Simulation summary

Formula  System  Functional  Remark  ¹¹⁵In isotropic hyperfine coupling constant [MHz]  Principal hyperfine parameter Aii of ¹¹⁵In (smallest in magnitude) [MHz]  Intermediate-magnitude principal value of the ¹¹⁵In hyperfine tensor [MHz]  ¹¹⁵In A-tensor principal value (largest by absolute value) [MHz]
non-crystalline In–Ga–Zn oxide with [In]:[Ga]:[Zn] = 2:1:3  In atom (neighbours O at 2.11, 2.17, 2.18, 2.19, 2.21 and 2.23 Å; nearest metal Zn at 2.88 Å; 3.48 Å from the defect) at an O vacancy holding one H (charge 0; as H on metal; the missing O was bonded to 2 In and 2 Zn; nearest metals Zn at 1.9 Å, In at 2.0 Å, Zn at 2.0 Å, In at 2.5 Å and In at 3.5 Å)  HSE06 on r²SCAN geometries  not checked against measurements; a learned potential made the glass; it may ionize in a larger cell; this method's Ga and In couplings were 30 to 70% too small in two measured radicals; the isotropic part lacks core polarization; this form is never the stable one in HSE06  63.4  61.4  62.0  66.7
a-In-Ga-O (cation ratio In:Ga = 1:2)  In atom (neighbours O at 2.05, 2.05, 2.07 and 2.16 Å; nearest metal Ga at 3.15 Å; 2.72 Å from the defect) at an O vacancy (charge +1; the missing O was bonded to 2 In and 1 Ga; nearest metals Ga at 1.9 Å, In at 2.7 Å, Ga at 3.0 Å, Ga at 3.2 Å and In at 3.2 Å)  LAK on r²SCAN geometries  not checked against measurements; a learned potential made the glass; it may ionize in a larger cell; the isotropic part lacks core polarization; this form is never the stable one in HSE06  38.4  37.5  37.9  39.9
amorphous InGaZnO4  In atom (neighbours O at 2.01, 2.07, 2.12, 2.18 and 2.44 Å; nearest metal Zn at 3.00 Å; 4.78 Å from the defect) at an O vacancy (charge +1; the missing O was bonded to 2 In and 1 Zn; nearest metals In at 1.9 Å, In at 2.2 Å, Zn at 2.5 Å, Ga at 3.4 Å and Ga at 3.6 Å)  r²SCAN  not checked against measurements; a learned potential made the glass; this method's Ga and In couplings were 30 to 70% too small in two measured radicals; the isotropic part lacks core polarization; this form is never the stable one in HSE06  38.3  37.7  38.1  39.2
non-crystalline In–Ga–Zn oxide with [In]:[Ga]:[Zn] = 3:2:1  In atom (neighbours O at 2.11, 2.12, 2.12 and 2.18 Å; nearest metal In at 3.17 Å; 3.79 Å from the defect) at an O vacancy holding one H (charge 0; as H on metal; the missing O was bonded to 1 In, 1 Ga and 1 Zn; nearest metals Zn at 1.9 Å, Ga at 1.9 Å, In at 2.2 Å, Ga at 3.3 Å and Ga at 3.8 Å)  LAK on r²SCAN geometries  not checked against measurements; a learned potential made the glass; the isotropic part lacks core polarization; this form is never the stable one in HSE06  1793  1734  1737  1908
a-In2O3  In atom (neighbours O at 2.06, 2.10, 2.17, 2.20 and 2.44 Å; nearest metal In at 3.29 Å; 1.91 Å from the defect) at an O vacancy (charge +1; the missing O was bonded to 4 In; nearest metals In at 1.9 Å, In at 2.2 Å, In at 2.3 Å, In at 2.6 Å and In at 3.6 Å)  HSE06 on r²SCAN geometries  not checked against measurements; a learned potential made the glass; it may ionize in a larger cell; this method's Ga and In couplings were 30 to 70% too small in two measured radicals; the isotropic part lacks core polarization; this form is never the stable one in HSE06  810  783  784  863
a-In-Ga-O (cation ratio In:Ga = 1:1)  In atom (neighbours O at 2.02, 2.11, 2.13, 2.16 and 2.22 Å; nearest metal In at 3.12 Å; 2.3 Å from the defect) at an O vacancy (charge +1; the missing O was bonded to 3 In and 1 Ga; nearest metals Ga at 1.8 Å, In at 2.3 Å, In at 2.6 Å, In at 2.7 Å and Ga at 3.6 Å)  HSE06 on r²SCAN geometries  not checked against measurements; a learned potential made the glass; this method's Ga and In couplings were 30 to 70% too small in two measured radicals; the isotropic part lacks core polarization; this form is never the stable one in HSE06  235  218  220  267
non-crystalline In–Ga–Zn oxide with [In]:[Ga]:[Zn] = 5:1:6  In atom (neighbours O at 2.13, 2.15, 2.16, 2.23, 2.30 and 2.35 Å; nearest metal Zn at 3.01 Å; 4.98 Å from the defect) at an O vacancy (charge +1; the missing O was bonded to 2 In and 2 Zn; nearest metals In at 1.7 Å, In at 2.1 Å, Zn at 2.4 Å, Zn at 2.7 Å and Zn at 2.9 Å)  HSE06 on r²SCAN geometries  not checked against measurements; a learned potential made the glass; it may ionize in a larger cell; this method's Ga and In couplings were 30 to 70% too small in two measured radicals; the isotropic part lacks core polarization; this form is never the stable one in HSE06  63.5  61.4  61.5  67.6
amorphous In-Zn oxide (In:Zn = 2:1)  In atom (neighbours O at 2.10, 2.11, 2.14, 2.17, 2.21 and 2.34 Å; nearest metal Zn at 3.12 Å; 2.91 Å from the defect) at interstitial H (charge 0; as H on metal; nearest metals Zn at 1.8 Å, Zn at 1.9 Å, Zn at 2.4 Å, In at 2.6 Å and In at 2.9 Å)  r²SCAN  a learned potential made the glass; the structure isn't a minimum in HSE06; this method's Ga and In couplings were 30 to 70% too small in two measured radicals; the isotropic part lacks core polarization; this form is never the stable one in HSE06  -39.5  -38.4  -39.0  -41.0
non-crystalline In–Ga–Zn oxide with [In]:[Ga]:[Zn] = 5:1:3  In atom (neighbours O at 2.08, 2.12, 2.14, 2.16 and 2.20 Å; nearest metal Zn at 3.10 Å; 2.26 Å from the defect) at an O vacancy (charge +1; the missing O was bonded to 1 In, 1 Ga and 1 Zn; nearest metals Ga at 1.6 Å, Zn at 1.7 Å, In at 2.3 Å, Zn at 3.4 Å and In at 3.5 Å)  HSE06 on r²SCAN geometries  not checked against measurements; a learned potential made the glass; it may ionize in a larger cell; this method's Ga and In couplings were 30 to 70% too small in two measured radicals; the isotropic part lacks core polarization; this form is never the stable one in HSE06  -26.5  -18.8  -29.5  -31.2
non-crystalline In–Ga–Zn oxide with [In]:[Ga]:[Zn] = 2:1:1  In atom (neighbours O at 2.07, 2.08, 2.11, 2.16 and 2.24 Å; nearest metal Zn at 3.12 Å; 3.38 Å from the defect) at interstitial H (charge 0; as H on metal; nearest metals In at 1.9 Å, Ga at 2.5 Å, In at 3.0 Å, Zn at 3.2 Å and In at 3.3 Å)  HSE06 on r²SCAN geometries  a learned potential made the glass; the structure isn't a minimum in HSE06; this method's Ga and In couplings were 30 to 70% too small in two measured radicals; the isotropic part lacks core polarization; this form is never the stable one in HSE06  -38.0  -37.4  -38.3  -38.4
non-crystalline In–Ga–Zn oxide with [In]:[Ga]:[Zn] = 2:3:1  In atom (neighbours O at 2.10, 2.17, 2.23 and 2.36 Å; H at 1.80 Å; nearest metal Ga at 3.17 Å; 1.8 Å from the defect) at an O vacancy holding one H (charge 0; as H on metal; the missing O was bonded to 1 In, 1 Ga and 1 Zn; nearest metals In at 1.9 Å, Zn at 2.1 Å, Ga at 2.3 Å, In at 3.3 Å and In at 3.4 Å)  HSE06 on r²SCAN geometries  not checked against measurements; a learned potential made the glass; it may ionize in a larger cell; this method's Ga and In couplings were 30 to 70% too small in two measured radicals; the isotropic part lacks core polarization; this form is never the stable one in HSE06  -343  -314  -356  -361
amorphous In-Ga-Zn oxide (In:Ga:Zn = 3:1:2)  In atom (neighbours O at 2.05, 2.10, 2.11, 2.19 and 2.21 Å; nearest metal Zn at 2.98 Å; 5.01 Å from the defect) at an O vacancy holding one H (charge 0; as H on metal; the missing O was bonded to 3 In and 1 Ga; nearest metals In at 2.0 Å, Ga at 2.1 Å, In at 2.2 Å, In at 2.3 Å and Zn at 3.2 Å)  r²SCAN  not checked against measurements; a learned potential made the glass; it may ionize in a larger cell; this method's Ga and In couplings were 30 to 70% too small in two measured radicals; the isotropic part lacks core polarization; this form is never the stable one in HSE06  74.2  72.1  72.4  78.0
non-crystalline In–Ga–Zn oxide with [In]:[Ga]:[Zn] = 1:1:2  In atom (neighbours O at 2.10, 2.16, 2.18, 2.19, 2.20 and 2.34 Å; nearest metal Zn at 3.11 Å; 3.91 Å from the defect) at interstitial H (charge 0; as H on metal; nearest metals Zn at 1.7 Å, In at 1.8 Å, Zn at 2.7 Å, Ga at 3.3 Å and In at 3.4 Å)  r²SCAN  a learned potential made the glass; the structure isn't a minimum in HSE06; this method's Ga and In couplings were 30 to 70% too small in two measured radicals; the isotropic part lacks core polarization; this form is never the stable one in HSE06  -118  -115  -118  -120
non-crystalline In–Ga–Zn oxide with [In]:[Ga]:[Zn] = 4:2:3  In atom (neighbours O at 2.06, 2.08, 2.17, 2.19 and 2.24 Å; nearest metal In at 3.09 Å; 2.48 Å from the defect) at interstitial H (charge 0; as H on metal; nearest metals In at 2.0 Å, In at 2.2 Å, Ga at 2.3 Å, In at 2.5 Å and In at 3.3 Å)  r²SCAN  a learned potential made the glass; this method's Ga and In couplings were 30 to 70% too small in two measured radicals; the isotropic part lacks core polarization; this form is never the stable one in HSE06  -60.6  -58.8  -60.7  -62.4
a-In-Ga-O (cation ratio In:Ga = 1:5)  In atom (neighbours O at 2.08, 2.11, 2.15, 2.19 and 2.44 Å; nearest metal Ga at 3.15 Å; 4.59 Å from the defect) at an O vacancy (charge +1; the missing O was bonded to 4 Ga; nearest metals Ga at 1.9 Å, Ga at 2.1 Å, Ga at 2.4 Å, Ga at 2.4 Å and Ga at 3.2 Å)  LAK on r²SCAN geometries  not checked against measurements; a learned potential made the glass; the isotropic part lacks core polarization; this form is never the stable one in HSE06  206  202  202  215
non-crystalline In–Ga–Zn oxide with [In]:[Ga]:[Zn] = 4:1:1  In atom (neighbours O at 2.07, 2.11, 2.16, 2.20 and 2.46 Å; nearest metal In at 3.05 Å; 2.33 Å from the defect) at an O vacancy (charge +1; the missing O was bonded to 4 In; nearest metals In at 2.2 Å, In at 2.3 Å, In at 2.5 Å, In at 2.7 Å and Ga at 3.3 Å)  LAK on r²SCAN geometries  not checked against measurements; a learned potential made the glass; it may ionize in a larger cell; the isotropic part lacks core polarization; this form is never the stable one in HSE06  1261  1221  1222  1340
non-crystalline In–Ga–Zn oxide with [In]:[Ga]:[Zn] = 2:1:2  In atom (neighbours O at 2.08, 2.13, 2.15, 2.18, 2.21 and 2.44 Å; nearest metal Zn at 3.09 Å; 4.77 Å from the defect) at an O vacancy (charge +1; the missing O was bonded to 3 In; nearest metals In at 2.1 Å, In at 2.2 Å, In at 2.6 Å, In at 3.3 Å and Zn at 3.5 Å)  HSE06 on r²SCAN geometries  not checked against measurements; a learned potential made the glass; this method's Ga and In couplings were 30 to 70% too small in two measured radicals; the isotropic part lacks core polarization; this form is never the stable one in HSE06  48.8  47.5  47.6  51.4